Calculations on Ga2PSb (space group I-42d) with r²SCAN yield a calculated minimum direct band gap of 1.232 eV. With HISS, we obtain for SrPbSn2O6 (space group Imm2) a calculated minimum direct band gap of 4.722 eV. With PBEsol, we obtain for orthorhombic ordered Ga0.75Al0.25P0.5Sb0.5 (space group Pmm2, #25) a calculated minimum direct band gap of 0.231 eV. With LAK, we obtain for Zr2Sn2PtS10 (space group P-3m1) a calculated minimum direct band gap of 1.621 eV. Calculations on LiTlS (space group P3m1) (+2.25% shear strain between [0001] and [1-100]) with HSE06 yield a calculated minimum direct band gap of 2.596 eV. Calculations on rhombohedral ordered In0.75Ga0.25Se (space group R3m, #160) (+3% (0001) biaxial strain) with HSE06+D3(BJ) yield a calculated minimum direct band gap of 0.489 eV, a strain energy E_s of 13.52 meV atom⁻¹ and a mean in-plane stress (negative in compression) of 2.565 GPa. With HSE06, we obtain for trigonal MgHg2Zn3Te6 (space group P3m1, #156) (uniaxial ε_[0001] = -3.6%, ε_⊥ = 0) a calculated minimum direct band gap of 1.321 eV, a strain energy E_s of 11.07 meV atom⁻¹ and a uniaxial normal stress (compression negative) of -3.151 GPa. With DD-RSH-CAM, we obtain for orthorhombic BeZn3SeTeS2 (space group Pmm2, #25) a calculated minimum direct band gap of 2.454 eV. With r²SCAN, we obtain for monoclinic Rh4As4SO3 (space group Cm, #8) a calculated minimum direct band gap of 0.787 eV. With evGW0@r2SCAN, we obtain for tetragonal ordered Cd0.75Zn0.25S (space group P-4m2, #115) a calculated minimum direct band gap of 2.412 eV. Calculations on rhombohedral ordered Sc0.4In0.2Al0.4N (space group R-3m, #166) (at a pressure of 4 GPa) with HSE06 yield a calculated minimum direct band gap of 2.857 eV. With WC, we obtain for trigonal Mg3Be3Se4Te2 (space group P3m1, #156) (lattice parameters set to Cd3Be3Se4Te2 values) a calculated minimum direct band gap of 1.188 eV. With DD-r2SCANH, we obtain for rhombohedral Ba2AuO2F (space group R-3m, #166) (lattice parameters set to Ba2AgO2F values) a calculated minimum direct band gap of 4.818 eV. Calculations on Sr2ThAg2S5 (space group C2/m) with HISS+SOC yield a calculated minimum direct band gap of 2.581 eV and a directionally averaged hole effective mass (harmonic mean) of 0.774 m_0. With evGW@r2SCAN, we obtain for orthorhombic CsSnH (space group Ama2, #40) a calculated minimum direct band gap of 1.813 eV. Calculations on orthorhombic KBa2AsO5 (space group Immm, #71) with revPBE0 yield a calculated minimum direct band gap of 4.765 eV.